LDA gives Sc2Se [Pnma, no. 62] (remark: doubtful: it includes the strain energy of another functional's geometry) a ΔE_f of -1.16 eV atom⁻¹.

PBEsol gives the (010) surface of CaO2 [C2/c] (8.9 Å film) an ionization potential (IP) of 3.49 eV.

r2SCAN predicts that HfFe2Ge (110) [Fm-3m, no. 225] (d_slab = 12.5 Å) (remark: doubtful: the run may have ended in a false, metastable or unconverged electronic or spin state) has a surface energy γ of 2.10 J/m².

PBEsol predicts that the (10-11) surface of Ti2PdCu2Zn2 [R-3m] (3.6 Å film) has a surface energy γ of 1.90 J/m².

r2SCAN predicts that Si substituting for C (next to 3 Ta and 3 V) in HfTaVC2 [R3m] (1 in 14) has a lattice parameter along the a axis of 3.169 Å, a unit-cell parameter c of 22.14 Å, a doped-site bond distance d_avg, averaged over the 6 nearest neighbours of 2.355 Å and a relative change in mean atomic volume of 2.758 %.

PBEsol gives a Eu-on-Y substitution (Eu_Y) in BaYF5 [C2/c, no. 15] (1/4 substitution) a theoretical width of the largest electronic gap close to E_F of 3.338 eV and a theoretical HOMO-LUMO gap of 0.133 eV.

PET-OMat-S (machine-learned potential) gives the (110) surface of Fe5Pt4Pd [P2/m] (4.6 Å film) a surface energy γ of 1.91 J/m².

r2SCAN gives the (10-10) surface of AgGa3Al [P63mc] (10.2 Å film) (remark: doubtful) a density of states within about 0.2 eV of the Fermi energy of 0.324 states/eV per atom.

r2SCAN+SOC predicts that the (11-20) surface of HfTi3C2As2 [P3m1] (6.4 Å film) has an electron work function of 4.00 eV.

HSE06 predicts that SrAuSbTe3 (010) [P2_1/m, no. 11] (d_slab = 11.0 Å) has a surface energy γ of 0.32 J/m².

HSE06 predicts that InSn3 (100) [I4/mmm, no. 139] (d_slab = 4.7 Å) has a theoretical energy band gap of 0.00 eV.

HISS predicts that Nb5Mn [P4/mmm, no. 123] has a theoretical energy band gap of 0.00 eV.